Relaxed structures from a DFT study of H2 adsorbed on Rh(211) precovered with 2.2 acac per nm²

They can include metastable forms and reference structures, such as a clean host or a free molecule. Learned potentials proposed many of the starting structures, and made any amorphous part.

A slab (C20H30O8Rh120), relaxed in rev-vdW-DF2 with the first 60 atoms held:
178
Lattice="13.4753 0 0 -2.6951 13.2031 0 0 0 25" pbc="T T F"
Rh 6.738 0 6
Rh -0.27 1.32 6
Rh 6.199 2.641 6
Rh -0.808 3.961 6
Rh 5.66 5.281 6
Rh -1.347 6.601 6
Rh 5.121 7.922 6
Rh -1.887 9.242 6
Rh 4.582 10.562 6
Rh -2.426 11.883 6
Rh 2.156 0.44 6.778
Rh 8.624 1.76 6.778
Rh 1.617 3.081 6.778
Rh 8.085 4.401 6.778
Rh 1.078 5.721 6.778
Rh 7.546 7.042 6.778
Rh 0.539 8.362 6.778
Rh 7.007 9.682 6.778
Rh 0 11.002 6.778
Rh 6.468 12.323 6.778
Rh 11.05 0.88 7.556
Rh 4.043 2.2 7.556
Rh 10.511 3.521 7.556
Rh 3.504 4.841 7.556
Rh 9.972 6.161 7.556
Rh 2.965 7.482 7.556
Rh 9.433 8.802 7.556
Rh 2.426 10.122 7.556
Rh 8.894 11.443 7.556
Rh 1.887 12.763 7.556
Rh 0 0 8.334
Rh 6.468 1.32 8.334
Rh -0.539 2.641 8.334
Rh 5.929 3.961 8.334
Rh -1.078 5.281 8.334
Rh 5.39 6.601 8.334
Rh -1.617 7.922 8.334
Rh 4.851 9.242 8.334
Rh -2.156 10.562 8.334
Rh 4.312 11.883 8.334
Rh 8.894 0.44 9.112
Rh 1.887 1.76 9.112
Rh 8.355 3.081 9.112
Rh 1.347 4.401 9.112
Rh 7.816 5.721 9.112
Rh 0.808 7.042 9.112
Rh 7.277 8.362 9.112
Rh 0.27 9.682 9.112
Rh 6.738 11.002 9.112
Rh -0.269 12.323 9.112
Rh 4.312 0.88 9.89
Rh 10.78 2.2 9.89
Rh 3.773 3.521 9.89
Rh 10.241 4.841 9.89
Rh 3.234 6.161 9.89
Rh 9.702 7.482 9.89
Rh 2.695 8.802 9.89
Rh 9.163 10.122 9.89
Rh 2.156 11.443 9.89
Rh 8.624 12.763 9.89
Rh 12.653 3.958 10.646
Rh 5.64 5.276 10.647
Rh 12.11 6.6 10.65
Rh 5.099 7.921 10.647
Rh 4.57 10.56 10.641
Rh 4.024 13.2 10.644
Rh 13.183 1.317 10.652
Rh 6.173 2.639 10.651
Rh 11.564 9.237 10.664
Rh 11.028 11.874 10.652
Rh 2.125 0.438 11.398
Rh 8.601 1.755 11.392
Rh 1.589 3.082 11.429
Rh 8.064 4.402 11.388
Rh 1.065 5.714 11.421
Rh 7.516 7.046 11.399
Rh 0.522 8.346 11.405
Rh 6.985 9.688 11.429
Rh -0.024 10.997 11.391
Rh 6.461 12.315 11.415
Rh 11.058 0.896 12.232
Rh 4.045 2.183 12.237
Rh 10.517 3.527 12.177
Rh 3.501 4.829 12.194
Rh 9.965 6.18 12.201
Rh 2.973 7.491 12.234
Rh 2.427 10.129 12.176
Rh 8.891 11.438 12.211
Rh 1.88 12.766 12.205
Rh 9.436 8.792 12.26
Rh 6.47 1.326 13.007
Rh 12.934 2.642 13.017
Rh 5.938 3.963 13.026
Rh -1.059 5.294 12.992
Rh 5.391 6.599 13.009
Rh -1.607 7.92 13.026
Rh 4.841 9.252 13.007
Rh -2.144 10.562 13.043
Rh 4.334 11.902 12.98
Rh 10.778 13.191 13.019
Rh 8.89 0.477 13.68
Rh 1.866 1.718 13.689
Rh 8.323 3.08 13.673
Rh 7.778 5.711 13.679
Rh 0.819 7.064 13.719
Rh 7.244 8.333 13.687
Rh 0.248 9.684 13.675
Rh -0.299 12.314 13.686
Rh 1.334 4.403 13.758
Rh 6.705 11.016 13.761
Rh 10.22 4.836 14.415
Rh 3.281 6.155 14.439
Rh 2.181 11.432 14.44
Rh 8.623 12.786 14.441
Rh 4.299 0.836 14.485
Rh 10.735 2.235 14.502
Rh 3.728 3.491 14.482
Rh 9.664 7.431 14.506
Rh 2.691 8.838 14.475
Rh 9.109 10.113 14.491
O 0.852 4.175 15.833
O 6.22 10.792 15.835
H 0.761 6.506 16.142
H 6.764 1.587 16.197
H 0.947 7.244 16.202
H 7.72 0.069 16.292
O 10.755 2.888 16.415
H 5.926 5.097 16.435
H 12.03 5.115 16.368
C 10.944 5.271 16.361
O 3.356 5.786 16.41
O 2.355 9.311 16.418
C 7 9.971 16.418
H 4.022 11.217 16.392
C 2.993 11.595 16.408
O 8.435 12.588 16.44
C 1.566 3.35 16.481
C 3.018 3.372 16.521
C 10.139 4.074 16.492
C 3.849 4.565 16.503
C 10.502 6.66 16.536
O 9.248 7.021 16.532
H -1.017 7.585 16.491
C 1.962 10.583 16.499
H -2.383 12.227 16.462
C 2.868 13.032 16.495
O 4.439 0.48 16.566
H 8.154 3.286 16.648
H 5.458 8.475 16.557
H -0.143 10.199 16.568
C 8.433 10.169 16.554
C 9.087 11.462 16.578
C 6.841 0.605 16.683
H -0.164 2.143 16.914
H 3.473 2.508 17.014
H 5.624 3.439 17.047
C 5.255 4.472 17.042
H 11.122 8.662 16.977
C 8.776 4.054 17.128
H 8.284 5.03 17.063
C 11.52 7.645 17.05
H 7.086 7.933 17.139
C 6.378 8.771 17.081
H 8.952 9.356 17.07
C 0.603 10.807 17.102
C 10.49 11.583 17.121
H 0.315 11.865 17.069
H 10.99 10.614 17.223
H 1.424 1.363 17.303
C 0.854 2.304 17.295
H 6.995 0.762 17.767
H 5.267 4.864 18.075
H 11.741 7.418 18.11
H 6.103 9.053 18.113
H 10.436 12.067 18.112
H 8.896 3.775 18.19
H 0.628 10.467 18.153
H 0.787 2.655 18.34

A slab (C20H30O8Rh120), relaxed in rev-vdW-DF2 with the first 60 atoms held:
178
Lattice="13.4753 0 0 -2.6951 13.2031 0 0 0 25" pbc="T T F"
Rh 6.738 0 6
Rh -0.27 1.32 6
Rh 6.199 2.641 6
Rh -0.808 3.961 6
Rh 5.66 5.281 6
Rh -1.347 6.601 6
Rh 5.121 7.922 6
Rh -1.887 9.242 6
Rh 4.582 10.562 6
Rh -2.426 11.883 6
Rh 2.156 0.44 6.778
Rh 8.624 1.76 6.778
Rh 1.617 3.081 6.778
Rh 8.085 4.401 6.778
Rh 1.078 5.721 6.778
Rh 7.546 7.042 6.778
Rh 0.539 8.362 6.778
Rh 7.007 9.682 6.778
Rh 0 11.002 6.778
Rh 6.468 12.323 6.778
Rh 11.05 0.88 7.556
Rh 4.043 2.2 7.556
Rh 10.511 3.521 7.556
Rh 3.504 4.841 7.556
Rh 9.972 6.161 7.556
Rh 2.965 7.482 7.556
Rh 9.433 8.802 7.556
Rh 2.426 10.122 7.556
Rh 8.894 11.443 7.556
Rh 1.887 12.763 7.556
Rh 0 0 8.334
Rh 6.468 1.32 8.334
Rh -0.539 2.641 8.334
Rh 5.929 3.961 8.334
Rh -1.078 5.281 8.334
Rh 5.39 6.601 8.334
Rh -1.617 7.922 8.334
Rh 4.851 9.242 8.334
Rh -2.156 10.562 8.334
Rh 4.312 11.883 8.334
Rh 8.894 0.44 9.112
Rh 1.887 1.76 9.112
Rh 8.355 3.081 9.112
Rh 1.347 4.401 9.112
Rh 7.816 5.721 9.112
Rh 0.808 7.042 9.112
Rh 7.277 8.362 9.112
Rh 0.27 9.682 9.112
Rh 6.738 11.002 9.112
Rh -0.269 12.323 9.112
Rh 4.312 0.88 9.89
Rh 10.78 2.2 9.89
Rh 3.773 3.521 9.89
Rh 10.241 4.841 9.89
Rh 3.234 6.161 9.89
Rh 9.702 7.482 9.89
Rh 2.695 8.802 9.89
Rh 9.163 10.122 9.89
Rh 2.156 11.443 9.89
Rh 8.624 12.763 9.89
Rh 6.181 2.637 10.644
Rh 12.115 6.597 10.646
Rh 5.101 7.916 10.647
Rh 11.571 9.239 10.648
Rh 4.558 10.561 10.649
Rh 4.031 13.2 10.642
Rh 13.184 1.312 10.652
Rh 12.643 3.957 10.652
Rh 5.635 5.28 10.65
Rh 11.025 11.879 10.661
Rh 2.132 0.435 11.392
Rh 8.617 1.751 11.416
Rh 1.587 3.076 11.398
Rh 8.062 4.394 11.393
Rh 1.049 5.72 11.429
Rh 7.526 7.042 11.387
Rh 0.527 8.35 11.415
Rh 6.976 9.685 11.4
Rh -0.017 10.991 11.397
Rh 6.444 12.327 11.428
Rh 11.045 0.874 12.211
Rh 4.037 2.202 12.205
Rh 10.519 3.536 12.234
Rh 3.508 4.822 12.232
Rh 9.978 6.167 12.177
Rh 2.961 7.469 12.194
Rh 9.427 8.82 12.201
Rh 2.433 10.131 12.233
Rh 1.889 12.769 12.177
Rh 8.896 11.431 12.256
Rh 0.012 -0.001 13.042
Rh 6.491 1.34 12.98
Rh 12.933 2.627 13.021
Rh 5.931 3.967 13.008
Rh 12.396 5.279 13.019
Rh 5.402 6.603 13.025
Rh -1.597 7.934 12.989
Rh 4.848 9.238 13.013
Rh -2.143 10.561 13.02
Rh 4.298 11.891 13.011
Rh 1.857 1.75 13.688
Rh 8.353 3.117 13.682
Rh 1.329 4.353 13.687
Rh 7.785 5.72 13.675
Rh 7.24 8.351 13.681
Rh 0.28 9.699 13.69
Rh 6.704 10.973 13.688
Rh -0.292 12.323 13.675
Rh 8.861 0.451 13.763
Rh 0.794 7.048 13.763
Rh 4.34 0.869 14.442
Rh 10.78 2.221 14.444
Rh 9.685 7.475 14.413
Rh 2.721 8.792 14.446
Rh 3.758 3.476 14.482
Rh 10.195 4.875 14.505
Rh 3.186 6.13 14.478
Rh 9.13 10.074 14.501
Rh 2.129 11.467 14.482
Rh 8.574 12.752 14.486
O 8.379 0.193 15.833
O 0.314 6.808 15.83
H 6.352 4.169 16.151
H -1.478 10.216 16.169
H 7.262 2.629 16.326
H 11.553 7.733 16.306
C 10.47 7.907 16.335
H 6.202 0.619 16.378
C 5.183 1.021 16.4
O 10.581 2.008 16.44
O 10.244 5.53 16.419
H 5.457 7.578 16.418
O 2.924 8.381 16.397
O 1.803 11.957 16.424
C 6.471 12.581 16.417
C 4.131 0.033 16.505
H -0.245 1.701 16.513
C 5.094 2.459 16.495
C 1.021 6.015 16.517
C 2.474 5.978 16.508
C 9.649 6.726 16.503
C 3.36 7.137 16.481
H 0.434 9.151 16.454
C 10.061 9.308 16.484
C 7.904 12.79 16.548
C 11.242 0.885 16.575
O 3.99 3.139 16.558
O 8.817 9.695 16.554
H 4.946 11.067 16.563
H -0.674 12.89 16.608
C 6.391 3.204 16.676
H 7.66 5.964 16.717
H 0.598 9.86 16.657
H 10.742 11.312 16.806
C 11.14 10.293 16.851
H 2.904 5.103 17.005
H 5.08 5.936 17.039
C 4.758 6.985 17.028
C 2.785 0.289 17.124
C 12.639 1.009 17.132
H 2.515 1.351 17.079
H 7.821 7.715 17.101
H 6.58 10.548 17.146
C 5.862 11.378 17.084
H 8.434 11.98 17.059
H 13.159 0.047 17.186
H -0.765 5.002 17.164
C 8.302 6.733 17.169
H 0.763 4.058 17.352
C 0.301 5.055 17.422
H 6.526 3.402 17.756
H -1.966 10.085 17.872
H 12.57 1.436 18.148
H 4.783 7.384 18.057
H 5.585 11.661 18.116
H 8.443 6.47 18.234
H 0.123 13.167 18.18
H 0.412 5.386 18.469
